Calculated properties

r²SCAN gives PbBaTeO₆ (space group P312, No. 149) a net magnetic moment of 0.00 μB/atom.

r²SCAN predicts that UNiSe₃ (space group Pnma, No. 62) (remark: the magnetic order is undecided) has a net magnetic moment of 0.40 μB/atom.